* YNb3O6 (P6322): r²SCAN density 5.94 g/cm^3, cohesive energy 7.01 eV per atom
* Si8BC8P (P3m1, no. 156): r²SCAN+rVV10 energy above the convex hull of competing phases 35 meV/atom